rutile TiO2 supercell (16 formula units) with 1 Ca and 2 Ta substituting for Ti atoms, stress-free P1 cell, most stable atomic arrangement found, axes from the ideal rutile unit cell (a ≤ b) by DFT-PBEsol (remark: the same calculation in r2SCAN+rVV10 missed its lab check; the rutile cell can't hold a distortion that may lower it; functionals disagree on how polar it is; the cell is polar, so this may be a frozen ferroelectric's response; undoped rutile TiO2 comes out much too soft) → soft-mode wavenumber along a 127 1/cm, polar soft-mode frequency ωSM along b 57 1/cm, wavenumber of the soft transverse optical phonon polarised along c 64 1/cm, ratio of the soft-mode dielectric strength to the ionic permittivity along a 0.29, ratio of the soft-mode dielectric strength to the ionic permittivity along b 0.18, soft-mode dielectric strength normalised to the sum over all polar phonons (E ∥ c) 0.17
perovskite-structured BaSnO3, pseudomorphic (001) layer, equibiaxial strain -1%, crystal symmetry I4/mcm, pseudocubic axis convention a ≤ b by DFT (LDA) (remark: the same calculation in r2SCAN+rVV10 missed its lab check; functionals give different space groups; r2SCAN+rVV10 missed a lab check of how strain shifts anatase's soft mode) → soft-mode wavenumber along a 136 1/cm, polar soft-mode frequency ωSM along b 136 1/cm, wavenumber of the soft transverse optical phonon polarised along c 140 1/cm, ratio of the soft-mode dielectric strength to the ionic permittivity along a 0.31, ratio of the soft-mode dielectric strength to the ionic permittivity along b 0.31, soft-mode dielectric strength normalised to the sum over all polar phonons (E ∥ c) 0.26